Calculated properties

When La6 Mg5 Zn1 (space group Cmmm, #65) is calculated with r2SCAN meta-GGA, the states at the Fermi level is 1.03 per eV per atom.
When S4 Sn3 (space group R$\bar{3}$m, #166) is calculated with r2SCAN+rVV10 (remark: metallic, and in good metals electrons carry most of the heat), the bulk over shear modulus is 2.33, the longitudinal sound speed is 3.66 km/s, the transverse sound speed is 1.91 km/s, the mean sound speed is 2.14 km/s, the Debye temperature is 222 K and the minimum lattice thermal conductivity is 0.51 W/(m K).
When Li2NpHfO6 (space group P21/c) is calculated with r2SCAN shifted to the HSE06 gap, the refractive index at 589 nm (at 5° from a) is 2.14, the refractive index at 589 nm (nearly perpendicular to the ab plane) is 2.15 and the refractive index at 589 nm (along b) is 2.16.
We ran r2SCAN+rVV10 on Cu1 Sc5 Te8 (space group F$\bar{4}$3m, #216) and found that its mean Bader charge (Cu) is 0.30 e, its mean Bader charge (Sc) is 1.69 e and its mean Bader charge (Te) is -1.10 e.
When Cs1 Li1 Mo1 O4 (space group P6$_3$, #173) is calculated with r2SCAN + spin-orbit coupling, the valence spin splitting is 12 meV and the conduction spin splitting is 0.00 meV.
We ran r2SCAN meta-GGA on Hf4 Ni1 P1 (space group P4/mcc, #124) and found that its permittivity at 633 nm (ε1) is -0.22 and its permittivity at 633 nm (ε2) is 20.
We ran r2SCAN meta-GGA on Be2 Ca1 Rb2 S4 (space group C2/m, #12) and found that its nearest neighbours (Be–S) is 2.05 Å, its nearest neighbours (Ca–S) is 2.75 Å and its nearest neighbours (Rb–S) is 3.28 Å.
When Ca1 Ga3 Pd2 (space group P6/mmm, #191) is calculated with r2SCAN meta-GGA, the wavelength (dip in reflectance) is 460 nm and the reflectance (dip in reflectance) is 39 %.
When RaAl2Si2O8 (space group P-3) is calculated with r2SCAN meta-GGA, the electron density of states mass is 0.47 m_e, the effective density of conduction states at 300 K is 8.2e+18 per cm³, the distance to the next conduction band is 2.09 eV, the hole mass is 5.8 m_e, the hole density of states mass is 15 m_e and the effective density of valence states at 300 K is 1.4e+21 per cm³.
We ran r2SCAN meta-GGA on Sr3Ni3Si7 (space group Amm2) and found that its wavelength (dip in reflectance) is 490 nm and its reflectance (dip in reflectance) is 42 %.
When La4 N2 S3 (space group Pnnm, #58) is calculated with r2SCAN meta-GGA, the r2SCAN gap without the coupling is 1.42 eV.
When K2NiF4-type Sr$_2$CoO$_4$ is calculated with r2SCAN+U, the states at the Fermi level per eV per atom of its element (Sr 4d) is 0.008, the states at the Fermi level per eV per atom of its element (Co 3d) is 0.14 and the states at the Fermi level per eV per atom of its element (O 2p) is 0.11.
We ran r2SCAN+rVV10 on Eu1 I4 Sr1 (space group P2/m, #10) and found that its site moments (Eu) is 6.93 μB.
We ran r2SCAN meta-GGA on Ca2 Cu2 Ga3 (space group C2/m, #12) and found that its interband ε2 (3 eV) is 10 and its interband ε2 (5 eV) is 5.9.
When Hf2Co12B7 (space group P-6) is calculated with r2SCAN meta-GGA, the largest spin moment within a sphere is 0.91 μB.
When Hf1 Li2 Rb2 S4 (space group C2/m, #12) is calculated with r2SCAN meta-GGA, the nearest neighbours (Li–S) is 2.35 Å, the nearest neighbours (Hf–S) is 2.56 Å and the nearest neighbours (Rb–S) is 3.37 Å.